First-principles data

Within DFT (r2SCAN), an O atom (bonded to 1 In and 3 Ga; 2.81 Å from the defect) at an O vacancy holding one H (charge +1; as H on metal; the missing O was bonded to 1 In and 2 Ga; nearest metals Ga at 2.0 Å, In at 2.1 Å, Ga at 3.0 Å, Ga at 3.1 Å and Ga at 3.6 Å) in amorphous In-Ga-O with In:Ga = 1:5 (remark: such values missed their lab check; a learned potential made the glass) is found to have a C_Q(¹⁷O) of 2.91 MHz and an asymmetry parameter of the nuclear quadrupole interaction of 0.26.

Within DFT (r2SCAN), Mn substituting for Ni at the coincidence interface of Si-terminated NiSi2(111) with O-terminated α-quartz SiO2(0001) (one solute atom per 0.88 nm², matched at 7:4 surface cells, rotated by 19.1°, SiO2 strained by 2.4% and 2.4%) (remark: not checked against measurements; an idealized interface, with no sites tried inside the SiO2; the partner has distorted) is found to have a segregation energy at the most stable site, relative to a substitutional site in bulk NiSi₂ (negative = favorable segregation) of 0.62 eV.

Within PBEsol on r2SCAN geometries, vacancy-assisted iron migration in Mo1 N1 (space group Pnma) (on the Mo site, paired with a V_Mo, axes b < c < a) (remark: not checked against measurements; the perfect host can distort, which makes this less sure) is found to have a solute–vacancy binding enthalpy at 0 K (positive when the pair is bound) of -0.09 eV.

An O atom (bonded to 1 In, 1 Ga and 2 Zn; to 1 Ga and 2 Zn without the defect; 2.94 Å from the defect) at interstitial H (charge -1; as H on metal; nearest metals Zn at 1.6 Å, In at 2.0 Å, Zn at 2.4 Å, Zn at 2.6 Å and Zn at 3.2 Å) in amorphous In-Ga-Zn oxide (In:Ga:Zn = 5:1:6) was studied in LAK on r2SCAN geometries (remark: such values missed their lab check; a learned potential made the glass; usually not the lowest form at this charge; includes a lasting rearrangement of the glass), where its C_Q(¹⁷O) equals 2.10 MHz.

the Pt(111)/w-Al₀.₆₇Sc₀.₃₃N(0001)/Pt(111) capacitor in short circuit (8 cation planes thick, ordered alloy with zigzag chains of the rarer cation, fcc Pt strained to fit the film, abrupt single-domain model, polarized from bottom to top, with one N vacancy in the layer of cation plane 4 from the bottom, one per 55 Å², neutral cell) was studied in spin-polarized r2SCAN+rVV10 on geometries relaxed without spin (remark: not checked against measurements), where its E_f(vacancy) (vs. N₂ at 0 K, uncorrected) equals 4.09 eV.

Within r2SCAN+rVV10 on r2SCAN geometries, an interstitial Fe atom in organosilicate glass (SiCOH) with CH3:Si = 1:1 (averaged over cells with only the lowest-energy site of each counted) (remark: not checked against measurements; the glass is a bond-switching model) is found to have an ε(+2/+1) − E_v of 1.77 eV, an ε(+1/0) − E_v of 3.15 eV and an ε(0/-1) − E_v of 4.96 eV.

a regular As-As bond with added NH near the interface of Al2O3 on As-terminated In0.5Ga0.5As(001) (1.2 Å beneath the top (001) surface of In₀.₅Ga₀.₅As, As-terminated, in contact with Al₂O₃, interface 1) was studied in hybrid DFT (HSE06) (remark: one site in one model), where its net magnetic moment (spin only) in charge state +1 equals 1 μB and its max. Hirshfeld spin per atom (As, q = +1) equals 0.50 μB.

P trapped at a vacancy of Al in Al1 Os1 (space group Pm3̄m) (8 Os and 6 Al around the P atom, energy to form the vacancy counted, P2 gas as the P source, removed Al placed in a pure Al reservoir) was studied in r2SCAN+rVV10 on rescaled r2SCAN geometries (remark: not checked against measurements), where its E_sol (no ZPE) equals -0.82 eV and its energy of solution corrected for zero-point vibrations using r2SCAN frequencies equals -0.80 eV.

The (V_O + S_O) complex in monoclinic HfO₂ (space group P2₁/c) (charge +1, spin 1/2, on the O site with 3 Hf at a mean 2.08 Å and the O site with 3 Hf at a mean 2.08 Å, about C1 symmetry, nucleus: S with 4 Hf at 2.37 to 2.94 Å, part of the defect, 3.82 Å from the atom with the most spin) was studied in hybrid DFT (HSE06) (remark: the isotropic part lacks core polarization), where its ³³S Fermi contact hyperfine coupling equals 34.7 MHz and its ³³S axial hyperfine coupling constant b (where A∥ = a + 2b) equals 3.00 MHz.

the elementary step Pt(cod)(ads) + O(ads) → Pt(cyclo[CH₂CH₂CHCHCH₂CHCHCH])(ads) + OH(ads) on Pt(111) (cod: 1,5-cyclooctadiene) was studied in harmonic transition-state theory on optB88-vdW//rev-vdW-DF2 (remark: the same calculation in rev-vdW-DF2 missed its lab check on barriers), where its log10 of the site-normalized forward rate constant in s⁻¹ at unit coverages, 200 °C equals 0.8, its log10 of the site-normalized forward rate constant in s⁻¹ at unit coverages, 300 °C equals 3.0, its log10 of the site-normalized forward rate constant in s⁻¹ at unit coverages, 400 °C equals 4.5 and its common logarithm of the rate constant of the back reaction in s⁻¹ per site, at 300 °C and unit coverages equals 6.5.

the aqueous oxidation of the Si-Si bond of SiH(OH)2-SiH3 (a cluster model of silicon) by peracetic acid with HF (3 further explicit waters, etchant at 1 mol/L, its parts already together, multistep oxidation) was studied in ωB97M-V/C-PCM//B3LYP-D4 (remark: this method missed its lab check), where its ΔG_RC relative to isolated reactants (T = 25 °C) equals 18.3 kJ/mol, its relative Gibbs energy of intermediate 1 (adduct, 25 °C, separated reactants = 0) equals 68.8 kJ/mol, its relative Gibbs energy of the adduct INT2 (25 °C, separated reactants as zero) equals 34.6 kJ/mol, its Gibbs energy of the third transition state relative to the separated reactants (2 Si-O bonds form, Si-Si breaks and O-O breaks, 25 °C) equals 67.0 kJ/mol and its free energy of the product complex with respect to the isolated reactants at 25 °C equals -538.9 kJ/mol.

MgZnO₂ (Pmc2₁) with 6.25% W substitution for Zn (1.3×10²¹ cm⁻³) (ordered alloy, periodic array of neutral dopants, at the undoped r2SCAN lattice, site symmetry 1, no spin-orbit coupling) was studied in HSE06 on r2SCAN geometries (remark: not checked against measurements; another form is close in energy, and other methods may prefer it), where its band-center energy of the second-lowest W d level in the minority-spin conduction band, referenced to the VBM equals 6.93 eV, its bottom of the second-lowest minority-channel W d state in the conduction band, referenced to the valence band top equals 6.79 eV, its top of the second-lowest minority-spin W d level in the conduction band above the valence band edge equals 7.13 eV, its filling fraction of the second-lowest W d level in the conduction band for the minority spin equals 0.0 % and its on-site W weight of the 2nd-lowest minority-spin W d state in the CB equals 37 %.